We ran r²SCAN on neutral C on the Si site (site 2 of 4) in SnSi$_7$C$_8$ (C2, no. 5) (48 atoms per supercell) (remark: doubtful: the cell isn't fully relaxed) and found that its calculated widest gap near the Fermi level is 1.848 eV and its calculated gap between filled and empty levels is 1.848 eV.
We ran r²SCAN on the (100) surface of Mg2LaPd2 (I4/mmm) (10.3 Å film) (remark: doubtful) and found that its density of states within about 0.2 eV of the Fermi level is 0.441 states/eV per atom.
When a RuMoV(100) slab (P4/nmm, no. 129) (4.5 Å thin film) is calculated with r²SCAN (remark: doubtful), the mean distance to the nearest neighbour is 2.476 Å, the distance between the film's outermost nuclei is 2.906 Å and the shortest distance between two atoms is 2.393 Å.
We ran SG4 on Ni$_2$Pd$_2$TiZrHfAs$_4$ (Pm, no. 6) and found that its calculated band gap is 0.0 eV.
We ran HSE06 on Zn$_2$Au$_5$PdCa$_8$ (Fmm2, no. 42) and found that its calculated band gap is 0.0 eV.
We ran PET-OMat-S (machine-learned potential) on MnTiSb (P4/nmm, no. 129) and found that its volume is 17 Å³ per atom.
We ran PBEsol on the (11-20) surface of Hf10Ga6C (P-31m) (7.9 Å film) and found that its surface energy is 2.1 J/m².
We ran OFR2 on layered perovskite VSr$_2$O$_4$ and found that its density of states within about 0.4 eV of the Fermi level is 0.280 states/eV per atom, its spin polarisation near the Fermi level is 85.60 % and its largest spin moment on one atom is 0.878 μB.
We ran PBEsol on Zn$_3$CdSe$_3$Te (P3m1, no. 156) and found that its shear modulus (Hill average) is 21.07 GPa, its Young's modulus (Hill average) is 56.09 GPa, its elastic constant C11 is 81.99 GPa, its elastic constant C12 is 42.04 GPa, its elastic constant C13 is 35.25 GPa and its elastic constant C33 is 110.3 GPa.
We ran r²SCAN on Pb6Sn2Te3SSe4 (Cm) and found that its mean electron mass is 0.16 electron masses.
We ran DD-PBE0 on Ag at the Cd position (next to 1 S and 3 Se) in HgCd$_5$S$_2$Se$_4$ (P3, no. 143) (1/15 substitution) and found that its calculated widest gap near the Fermi level is 0.691 eV and its largest spin moment on one atom is 0.105 μB.
We ran vdW-DF2 on CuPt$_3$Sc$_3$Ge$_2$ (P-62m, no. 189) and found that its density of states within about 0.2 eV of the Fermi level is 0.535 states/eV per atom.
When a ZrHfC(11-20) slab (P3m1, no. 156) (8.2 Å thin film) is calculated with r2SCAN+SOC (remark: doubtful: it includes the strain energy of another functional's geometry), the surface energy is 2.4 J/m².
When Ga$_3$Al$_3$Cu$_2$La$_2$ (C2, no. 5) is calculated with PBEsol, the calculated band gap is 0.0 eV.
When the (100) surface of KCO2H (Cmcm) (5.8 Å film) is calculated with HISS, the electron affinity is 1.3 eV.
When a (10-10) film of Hf6AgSb2 (about 13 Å thick (on the ordered crystal's own axes), with Ti for the outermost Hf) is calculated with HSEsol, the net moment is 0.3 μB per atom.
We ran PBEsol on a Zn$_4$SSe$_3$(010) slab (Cm, no. 8) (9.8 Å thin film) and found that its calculated smallest direct gap is 1.924 eV.
When Zn substituting for Ga (site 1 of 2) in Ga3AlN2P2 (Amm2) (1 in 18) is calculated with PET-OMAD-S (machine-learned potential), the substitution energy is 0.7 eV.
When Ca substituting for Cu in Cu2CdSiS4 (Pmn21) (1 in 8) is calculated with TM (remark: doubtful: it includes the strain energy of another functional's geometry), the substitution energy is -1.5 eV.
When Cd at the Pd position in AgPd$_2$Y$_4$ (R-3m, no. 166) (1/8 substitution) is calculated with r²SCAN, the lattice constant a is 5.002 Å, the lattice constant c is 24.24 Å, the mean distance from the doped site to its 8 nearest neighbours is 3.187 Å and the change in volume per atom is 1.585 %.
We ran PBEsol on a neutral O vacancy (site 1 of 3) in Li2MnSiO4 (Pmn21) (32-atom cell) and found that its net spin moment of the cell is 20 μB and its largest spin moment on one atom is 4.064 μB.
When Ga$_2$Ni$_6$N (Fm-3m, no. 225) is calculated with LDA (remark: doubtful: it includes the strain energy of another functional's geometry), the energy of formation is -0.3 eV per atom.
We ran HSE06 on neutral Ga on the Ti site in GaTi$_2$ (I4/mmm, no. 139) (27-site supercell, μ_Ga at the Ga-rich limit) (remark: doubtful: it includes the strain energy of another functional's geometry) and found that its defect formation energy is -0.6 eV.
When a Zn$_2$MgSSe$_2$(100) slab (I-4m2, no. 119) (4.0 Å thin film) is calculated with HSE03 (remark: doubtful: it includes the strain energy of another functional's geometry), the surface energy is 0.3 J/m².
We ran PET-OMat-S (machine-learned potential) on a HgCd$_4$SSe$_4$(100) slab (Imm2, no. 44) (8.6 Å thin film) and found that its surface energy is 0.2 J/m².
We ran SevenNet-0 (machine-learned potential) on wurtzite-derived Mg$_2$SbN$_3$ and found that its energy of formation is -0.4 eV per atom.
We ran r²SCAN on a neutral Rh vacancy defect in PtRh$_2$ (I4/mmm, no. 139) (27 atoms per supercell) and found that its mean outward shift of the defect site's first shell of neighbours is -0.064 Å and its largest shift of a host atom is 0.087 Å.
We ran HSE06 on a RhFe$_5$(100) slab (C2/m, no. 12) (12.9 Å thin film) and found that its density of states within about 0.2 eV of the Fermi level is 0.366 states/eV per atom, its spin polarisation near the Fermi level is -40.35 % and its largest spin moment on one atom is 3.391 μB.
When W at the Ta position in rhombohedral TaBiBa$_2$O$_6$ (1/4 substitution) is calculated with LDA (remark: doubtful: it includes the strain energy of another functional's geometry), the substitution energy is 3.6 eV.
When a Zn$_2$PtTa(110) slab (P4mm, no. 99) (8.0 Å thin film) is calculated with r2SCAN+rVV10+SOC, the work function is 4.6 eV.
We ran GFN1-xTB (tight binding) on Sn$_7$GeSi$_6$C$_2$ (Pm, no. 6) (remark: doubtful: it includes the strain energy of another functional's geometry) and found that its energy of mixing from Ge4Si3C and Sn4Si3C in the R3m structure is -73.88 meV/atom.
We ran r2SCAN+rVV10 on a neutral Te vacancy defect (site 1 of 4) in Mo$_3$WS$_4$Te$_4$ (Cm, no. 8) (24 atoms per supercell) (remark: doubtful) and found that its net spin moment of the cell is 0.125 μB and its largest spin moment on one atom is 0.111 μB.